Computed values

At the LAK on r2SCAN geometries level, a Zn atom (bonded to 4 O; 3.62 Å from the defect) at an O vacancy holding one H (charge +1; as H on metal; the missing O was bonded to 2 In and 2 Ga; nearest metals Ga at 1.9 Å, In at 2.2 Å, Ga at 2.6 Å, In at 2.8 Å and In at 3.5 Å) in amorphous InGaZnO4 (cooled at 270 K/ps) (remark: such values missed their lab check; a learned potential made the glass) shows a ⁶⁷Zn quadrupole coupling constant (C_Q) of 14.3 MHz.
At the LAK on r2SCAN geometries level, a Zn atom (bonded to 4 O at 1.91 to 2.31 Å) in amorphous In-Ga-Zn oxide (In:Ga:Zn = 3:1:1) (defect-free, quenched sample 3) (remark: such values missed their lab check; a learned potential made the glass) shows a ⁶⁷Zn quadrupole coupling constant (C_Q) of 40.5 MHz.
At the HSE06 on r2SCAN geometries level, a Zn atom (bonded to 4 O; 3.57 Å from the defect) at interstitial H (charge -1; as H on metal; nearest metals Zn at 1.7 Å, Zn at 1.8 Å, In at 2.7 Å, Zn at 2.7 Å and Zn at 2.9 Å) in amorphous ternary oxide containing indium and zinc in a mole ratio of 1 to 3 (remark: such values missed their lab check; a learned potential made the glass; usually not the lowest form at this charge) shows a ⁶⁷Zn quadrupole coupling constant (C_Q) of -26.6 MHz.
According to LAK on r2SCAN geometries, a Zn atom (bonded to 4 O at 1.89 to 2.19 Å) in In-Ga-Zn oxide (amorphous, 4:2:3 metal atomic ratio) (pristine, quenched model 1) (remark: such values missed their lab check; a learned potential made the glass) has a ⁶⁷Zn quadrupole coupling constant (C_Q) of -26.6 MHz.
At the HSE06 on r2SCAN geometries level, a Zn atom (bonded to 4 O at 1.89 to 2.12 Å) in In-Ga-Zn oxide (amorphous, 5:1:6 metal atomic ratio) (pristine, quenched model 3) (remark: such values missed their lab check; a learned potential made the glass) shows a ⁶⁷Zn quadrupole coupling constant (C_Q) of 28.6 MHz.
At the HSE06 on r2SCAN geometries level, a Zn atom (bonded to 4 O at 1.96 to 2.03 Å) in In-Ga-Zn oxide (amorphous, 3:1:2 metal atomic ratio) (pristine, quenched model 5) (remark: such values missed their lab check; a learned potential made the glass) shows a ⁶⁷Zn quadrupole coupling constant (C_Q) of -4.7 MHz.
According to r2SCAN, a Zn atom (bonded to 5 O; 3.77 Å from the defect) at interstitial H (charge +1; as a hydroxyl; nearest metals In at 2.5 Å, Ga at 2.7 Å, In at 2.7 Å, In at 2.9 Å and Ga at 2.9 Å) in In-Ga-Zn oxide (amorphous, 2:1:2 metal atomic ratio) (remark: such values missed their lab check; a learned potential made the glass) has a ⁶⁷Zn quadrupole coupling constant (C_Q) of 26.4 MHz and an electric field gradient asymmetry parameter of 0.53.